| Formula | Space group | System | Theory | Remark | Result |
|---|---|---|---|---|---|
| Si | - | Bi_Si-Siᵢ complex, most stable geometry for each charge state | DFT-r2SCAN | - | lowest eigenvalue of the elastic dipole tensor in charge state 0 (positive for lattice expansion) 8.6 eV; middle principal value of the elastic dipole tensor Pij at q = 0 (positive = expands the crystal) 9.9 eV; largest eigenvalue of the defect force-dipole tensor at charge 0 (positive when the defect expands the lattice) 30.9 eV |
| GaSb | - | V_Ga-Hᵢ complex, most stable geometry for each charge state | DFT-r2SCAN | not checked against measurements | min eig(Pij), elastic dipole tensor, q = -1, EF − E_VBM = 0 (positive for expansion) -7.7 eV; middle principal elastic dipole moment at charge -1, Fermi level at VBM (sign convention: positive expands the crystal) -2.6 eV; largest principal value of the elastic dipole tensor in charge state -1 with the Fermi level at the VBM (positive for lattice expansion) -1.9 eV |
| wurtzite BeO | - | N_O-V_O complex, in the lowest-energy configuration along its migration path | DFT-PBEsol | a rival form or path lies close; not checked against measurements | min eig(Pij), elastic dipole tensor, q = -1, EF − E_VBM = 0 (positive for expansion) -4.2 eV; middle principal elastic dipole moment at charge -1, Fermi level at VBM (sign convention: positive expands the crystal) 3.3 eV; largest principal value of the elastic dipole tensor in charge state -1 with the Fermi level at the VBM (positive for lattice expansion) 4.0 eV |
| ordered Hf₀.₅Zr₀.₅O₂ | Pc, no. 7 | Mg_Hf-W_Hf complex, ordered alloy, lowest-energy configuration for each charge state | DD-r2SCAN | not checked against measurements | lowest eigenvalue of the elastic dipole tensor in charge state 0 (positive for lattice expansion) -9.8 eV; middle principal value of the elastic dipole tensor Pij at q = 0 (positive = expands the crystal) -5.1 eV; largest eigenvalue of the defect force-dipole tensor at charge 0 (positive when the defect expands the lattice) -0.4 eV |
| wurtzite GaN | P63mc | Ge on Ga's site next to Mg on Ga's site, in its lowest form at each charge | DFT-r2SCAN | not checked against measurements | lowest eigenvalue of the elastic dipole tensor in charge state 0 (positive for lattice expansion) 1.1 eV; middle principal value of the elastic dipole tensor Pij at q = 0 (positive = expands the crystal) 2.1 eV; largest eigenvalue of the defect force-dipole tensor at charge 0 (positive when the defect expands the lattice) 3.0 eV |
| monoclinic HfO₂ | - | Nb_Hf-Hᵢ complex, most stable geometry for each charge state | DFT-r2SCAN | not checked against measurements | lowest eigenvalue of the elastic dipole tensor in charge state 0 (positive for lattice expansion) -3.5 eV; middle principal value of the elastic dipole tensor Pij at q = 0 (positive = expands the crystal) -1.0 eV; largest eigenvalue of the defect force-dipole tensor at charge 0 (positive when the defect expands the lattice) 1.0 eV |
| rhombohedral LaAlO3 | R-3c | Ca on La's site next to F on O's site, in its lowest form at each charge | HSEsol | rough, as the host's stress is far from linear; the supercell may bias an open shell's anisotropy; depends on the cell's size; not checked against measurements | min eig(Pij), elastic dipole tensor, q = +1, EF − E_VBM = 0 (positive for expansion) -14.3 eV; middle principal elastic dipole moment at charge +1, Fermi level at VBM (sign convention: positive expands the crystal) -4.2 eV; largest principal value of the elastic dipole tensor in charge state +1 with the Fermi level at the VBM (positive for lattice expansion) 15.3 eV |
| zinc-blende AlAs | F-43m | Si on Al's site next to a vacancy of Al, in its lowest form at each charge | DFT-HSE06 | the spin is unsure; not checked against measurements | lowest eigenvalue of the elastic dipole tensor in charge state 0 (positive for lattice expansion) -8.1 eV; middle principal value of the elastic dipole tensor Pij at q = 0 (positive = expands the crystal) -7.7 eV; largest eigenvalue of the defect force-dipole tensor at charge 0 (positive when the defect expands the lattice) -2.2 eV |
| Si2N2O | Cmc21 | P on Si's site next to P on Si's site, in its lowest form at each charge | DFT-HSE06 | not checked against measurements | lowest eigenvalue of the elastic dipole tensor in charge state 0 (positive for lattice expansion) -11.0 eV; middle principal value of the elastic dipole tensor Pij at q = 0 (positive = expands the crystal) -3.9 eV; largest eigenvalue of the defect force-dipole tensor at charge 0 (positive when the defect expands the lattice) 8.3 eV |
| θ-Al2O3 | C2/m | N on O's site next to N on O's site, in its lowest form at each charge | DFT-r2SCAN | not checked against measurements | min eig(Pij), elastic dipole tensor, q = +2, EF − E_VBM = 0 (positive for expansion) -1.4 eV; middle principal elastic dipole moment at charge +2, Fermi level at VBM (sign convention: positive expands the crystal) 13.0 eV; largest principal value of the elastic dipole tensor in charge state +2 with the Fermi level at the VBM (positive for lattice expansion) 17.5 eV |
| Ni | Fm-3m | Mn on Ni's site next to a vacancy of Ni, in the lowest form on its migration path | RPBE | a rival form or path lies close; this method missed its lab check | algebraically smallest eigenvalue of Pij, the elastic dipole tensor (positive if the crystal expands) -2.9 eV; intermediate eigenvalue of the elastic dipole tensor (positive for lattice expansion) -1.7 eV; largest principal value of the elastic dipole tensor (positive for lattice expansion) -1.0 eV |
| InP | - | Si_In-V_P complex, most stable geometry for each charge state | DFT-r2SCAN | - | min eig(Pij), elastic dipole tensor, q = +1, EF − E_VBM = 0 (positive for expansion) -16.8 eV; middle principal elastic dipole moment at charge +1, Fermi level at VBM (sign convention: positive expands the crystal) -10.7 eV; largest principal value of the elastic dipole tensor in charge state +1 with the Fermi level at the VBM (positive for lattice expansion) -1.2 eV |